First-principles data

formula	symmetry	theory	remark	result
titanium trisulfide	P2_1/m	r2SCAN and r2SCAN+rVV10	-	high-frequency dielectric constant ε∞ 9.71; lattice contribution to the permittivity ε_latt 3.79; refractive index 3.12; birefringence 1.048; R (below Eg) 0.264; electronic polarizability volume 13.2 Å³ per formula unit
cesium copper carbide (CsCuC2)	P4_2/mmc	r2SCAN meta-GGA	-	high-frequency dielectric constant ε∞ 3.52; lattice contribution to the permittivity ε_latt 3.24; refractive index 1.88; birefringence 0.335; R (below Eg) 0.093; electronic polarizability volume 12.2 Å³ per formula unit
calcium bismuth manganese oxide (CaBi2MnO6)	R3	HSE06 hybrid DFT	-	high-frequency dielectric constant ε∞ 5.88; refractive index 2.42; birefringence 0.071; R (below Eg) 0.173; electronic polarizability volume 19.8 Å³ per formula unit
Sr3AgSbO6	R-3c	r2SCAN meta-GGA	-	high-frequency dielectric constant ε∞ 3.77; lattice contribution to the permittivity ε_latt 9.82; refractive index 1.94; birefringence 0.089; R (below Eg) 0.103; electronic polarizability volume 18.7 Å³ per formula unit
brannerite-type zinc metavanadate	-	HSE06 hybrid DFT	-	high-frequency dielectric constant ε∞ 4.79; refractive index 2.19; birefringence 0.220; R (below Eg) 0.139; electronic polarizability volume 13.4 Å³ per formula unit
BaSrCaMoO6	F-43m	r2SCAN meta-GGA	has imaginary modes	high-frequency dielectric constant ε∞ 4.37; refractive index 2.09; birefringence 0.000; R (below Eg) 0.124; electronic polarizability volume 18.2 Å³ per formula unit; highest infrared-active longitudinal optical mode frequency 760 1/cm
Ag2SiS3	Cmc2_1	HSE06 hybrid DFT	-	high-frequency dielectric constant ε∞ 5.69; refractive index 2.39; birefringence 0.060; R (below Eg) 0.167; electronic polarizability volume 18.6 Å³ per formula unit
La3CoWO6S3	P6_3/m	HSE06 hybrid DFT	-	high-frequency dielectric constant ε∞ 6.07; refractive index 2.46; birefringence 0.262; R (below Eg) 0.179; electronic polarizability volume 31.7 Å³ per formula unit
calcium molybdenum oxide (Ca2Mo3O8)	P6_3mc	r2SCAN+U and HSE06	-	high-frequency dielectric constant ε∞ 4.51; lattice contribution to the permittivity ε_latt 9.62; refractive index 2.12; birefringence 0.515; R (below Eg) 0.129; electronic polarizability volume 23.0 Å³ per formula unit
KCu2H3Se2O10	C2/m	r2SCAN and HSE06	has imaginary modes	high-frequency dielectric constant ε∞ 2.96; refractive index 1.72; birefringence 0.072; R (below Eg) 0.070; electronic polarizability volume 19.3 Å³ per formula unit; highest infrared-active longitudinal optical mode frequency 3573 1/cm
CrV(PO4)2F2	P-1	HSE06 hybrid DFT	-	high-frequency dielectric constant ε∞ 4.10; refractive index 2.02; birefringence 0.450; R (below Eg) 0.115; electronic polarizability volume 19.8 Å³ per formula unit
Na3P3O6N3H3·H2O	C2	HSE06 hybrid DFT	-	high-frequency dielectric constant ε∞ 2.38; refractive index 1.54; birefringence 0.016; R (below Eg) 0.046; electronic polarizability volume 16.7 Å³ per formula unit
Cs3IO5	Cmcm	r2SCAN meta-GGA	-	high-frequency dielectric constant ε∞ 2.90; lattice contribution to the permittivity ε_latt 5.56; refractive index 1.70; birefringence 0.048; R (below Eg) 0.068; electronic polarizability volume 18.5 Å³ per formula unit
copper scandium telluride (CuScTe2)	R3m	HSE06 hybrid DFT	-	high-frequency dielectric constant ε∞ 10.3; refractive index 3.20; birefringence 0.172; R (below Eg) 0.275; electronic polarizability volume 18.8 Å³ per formula unit
BaCa2MgSi2O8	P-3	HSE06 hybrid DFT	-	high-frequency dielectric constant ε∞ 3.04; refractive index 1.74; birefringence 0.030; R (below Eg) 0.073; electronic polarizability volume 16.7 Å³ per formula unit
C22H24CuN4O4	P-1	HSE06 hybrid DFT	-	high-frequency dielectric constant ε∞ 2.69; refractive index 1.64; birefringence 0.226; R (below Eg) 0.059; electronic polarizability volume 42.8 Å³ per formula unit
La2Te4O11	C2/c	r2SCAN meta-GGA	-	high-frequency dielectric constant ε∞ 4.24; lattice contribution to the permittivity ε_latt 16.7; refractive index 2.06; birefringence 0.259; R (below Eg) 0.120; electronic polarizability volume 33.9 Å³ per formula unit
Ga2Se2S	Cc	r2SCAN meta-GGA	-	high-frequency dielectric constant ε∞ 6.21; lattice contribution to the permittivity ε_latt 3.88; refractive index 2.49; birefringence 0.100; R (below Eg) 0.183; electronic polarizability volume 18.5 Å³ per formula unit
LaMnSbO6	P312	HSE06 hybrid DFT	-	high-frequency dielectric constant ε∞ 4.28; refractive index 2.07; birefringence 0.187; R (below Eg) 0.121; electronic polarizability volume 14.8 Å³ per formula unit
La2SF4	R-3m	HSE06 hybrid DFT	-	high-frequency dielectric constant ε∞ 3.65; refractive index 1.91; birefringence 0.065; R (below Eg) 0.098; electronic polarizability volume 12.7 Å³ per formula unit
strontium chromium tin oxide (Sr3CrSn2O9)	C2/m	HSE06 hybrid DFT	-	high-frequency dielectric constant ε∞ 4.36; refractive index 2.09; birefringence 0.097; R (below Eg) 0.124; electronic polarizability volume 23.9 Å³ per formula unit
BiGaHfO5	C2/c	HSE06 hybrid DFT	-	high-frequency dielectric constant ε∞ 4.61; refractive index 2.15; birefringence 0.137; R (below Eg) 0.133; electronic polarizability volume 14.2 Å³ per formula unit
GdMnGe2O7	Cmme	HSE06 hybrid DFT	-	high-frequency dielectric constant ε∞ 3.95; refractive index 1.99; birefringence 0.110; R (below Eg) 0.109; electronic polarizability volume 15.0 Å³ per formula unit
indium gallium aluminum antimonide (InGaAlSb3)	Imm2	r2SCAN and r2SCAN+rVV10	-	high-frequency dielectric constant ε∞ 13.2; lattice contribution to the permittivity ε_latt 1.56; refractive index 3.63; birefringence 0.016; R (below Eg) 0.323; electronic polarizability volume 35.3 Å³ per formula unit